| compound | system | theory | remark | adsorption free energy in the harmonic approximation at 200 °C and 10 Pa [eV] | adsorption free energy in the harmonic approximation at 300 °C and 10 Pa [eV] | adsorption free energy in the harmonic approximation at 400 °C and 10 Pa [eV] |
|---|---|---|---|---|---|---|
| Ru(acac)2(CO)2 adsorbed on Ru(10-15) | acac: acetylacetonate | r2SCAN+rVV10//rev-vdW-DF2 | the same calculation in rev-vdW-DF2 missed its lab check on binding energies; some starts fell apart, so it may be short-lived | -2.59 | -2.23 | -1.88 |